Calculated properties

Within r2SCAN, tetragonal Ga4Zn3PtLa2 (#115) is found to have an absorption of a small sphere in water (400 to 700 nm) of 17 μm²/μm³ and an absorption of a small sphere in water (700 to 1350 nm) of 5.6 μm²/μm³.
Within r2SCAN, monoclinic Sn4Ca5 (#12) is found to have an absorption of a small sphere in water (400 to 700 nm) of 13 μm²/μm³ and an absorption of a small sphere in water (700 to 1350 nm) of 3.7 μm²/μm³.
Zr2TaSe6 (C2/m) was studied in r²SCAN+rVV10, where its absorption of a small sphere in water (400 to 700 nm) equals 19 μm²/μm³ and its absorption of a small sphere in water (700 to 1350 nm) equals 3.2 μm²/μm³.
Within r2SCAN, hexagonal AgTmSi (#189) is found to have an absorption of a small sphere in water (400 to 700 nm) of 11 μm²/μm³ and an absorption of a small sphere in water (700 to 1350 nm) of 3.9 μm²/μm³.
tetragonal GaZn2Rh5B2 (#127) was studied in r2SCAN, where its absorption of a small sphere in water (400 to 700 nm) equals 17 μm²/μm³ and its absorption of a small sphere in water (700 to 1350 nm) equals 6.6 μm²/μm³.
orthorhombic CuMgSi (#44) was studied in r2SCAN, where its absorption of a small sphere in water (400 to 700 nm) equals 9.5 μm²/μm³ and its absorption of a small sphere in water (700 to 1350 nm) equals 7.0 μm²/μm³.
Within r2SCAN, hexagonal Ga3RuSr2 (#194) is found to have an absorption of a small sphere in water (400 to 700 nm) of 18 μm²/μm³ and an absorption of a small sphere in water (700 to 1350 nm) of 5.8 μm²/μm³.
monoclinic PdCeNaSe3 (#11) was studied in r²SCAN+rVV10, where its absorption of a small sphere in water (400 to 700 nm) equals 13 μm²/μm³ and its absorption of a small sphere in water (700 to 1350 nm) equals 6.3 μm²/μm³.
orthorhombic Sn2LaTe4 (#63) was studied in r²SCAN+rVV10, where its absorption of a small sphere in water (400 to 700 nm) equals 8.9 μm²/μm³ and its absorption of a small sphere in water (700 to 1350 nm) equals 2.5 μm²/μm³.
Within r2SCAN, BaAg5In7 (Imm2) is found to have an absorption of a small sphere in water (400 to 700 nm) of 12 μm²/μm³ and an absorption of a small sphere in water (700 to 1350 nm) of 2.6 μm²/μm³.
Within r2SCAN, cubic SnAuMgLi (#216) is found to have an absorption of a small sphere in water (400 to 700 nm) of 7.7 μm²/μm³ and an absorption of a small sphere in water (700 to 1350 nm) of 4.2 μm²/μm³.
monoclinic RhLaGeSi (#11) was studied in r2SCAN, where its absorption of a small sphere in water (400 to 700 nm) equals 14 μm²/μm³ and its absorption of a small sphere in water (700 to 1350 nm) equals 5.9 μm²/μm³.